At the r2SCAN level, an O atom (bonded to 4 In; 3.83 Å from the defect) at interstitial H (charge -1; as H on metal; nearest metals In at 1.7 Å, In at 1.8 Å, In at 2.7 Å, Zn at 3.4 Å and Zn at 3.6 Å) in amorphous oxide of In and Zn in the atomic ratio 5:1 (remark: such values missed their lab check; a learned potential made the glass; usually not the lowest form at this charge) shows a NQCC C_Q for ¹⁷O of 2.61 MHz and a η_Q of 0.42.

At the HSE06 on r2SCAN geometries level, an O atom (neighbours Ga at 1.83 Å (which has 4 O), Zn at 1.98 Å (4 O), Zn at 2.02 Å (4 O), Zn at 2.27 Å (4 O); 2.4 Å from the defect) at interstitial H (charge -1; as H on metal; nearest metals Zn at 1.7 Å, Zn at 1.8 Å, Zn at 1.9 Å, Zn at 2.4 Å and Ga at 3.1 Å) in amorphous 1:3:6 indium-gallium-zinc oxide (remark: such values missed their lab check; a learned potential made the glass; usually not the lowest form at this charge; includes a lasting rearrangement of the glass; the sign means little, as η is near 1) shows a NQCC C_Q for ¹⁷O of 3.34 MHz and a η_Q of 0.98.